{"compound": "Br2CCe4Cl3", "space_group": "C2/m", "method": "HSE06", "max abs(m) in Ce atomic spheres [μB]": 1.02}
{"compound": "CaF6SrV", "space_group": "P-31c", "method": "HSE06", "max abs(m) in V atomic spheres [μB]": 2.29}